Calculated properties

Calculations on Ti_B in BN (F4̄3m, #216) (charge -1, spin 1, about Td symmetry, nucleus: B with 4 N at 1.49 to 1.59 Å, 2.61 Å from the atom with the most spin, mean of 12 alike) with r²SCAN on HSE06 geometries (remark: in a test radical the isotropic part was over 25% off the all-electron value) yield an a_iso(¹¹B) of 6.87 MHz and a b(¹¹B) (A∥ = a + 2b) of 0.95 MHz.
Calculations on B on Si's site next to Ga on Si's site in 4H-SiC (P63mc) (4H polytype, charge -1, spin 1/2, on the hexagonal site of Si and the hexagonal site of Si, about C1 symmetry, nucleus: B with 4 C at 1.67 to 1.82 Å, part of the defect, 1.67 Å from the atom with the most spin) with PBEsol on HSE06 geometries yield an a_iso(¹¹B) of -9.68 MHz, a b(¹¹B) (A∥ = a + 2b) of 1.54 MHz, a CQ(¹¹B) of 0.71 MHz and a net spin within the atom's Voronoi cell of 0.011 electrons.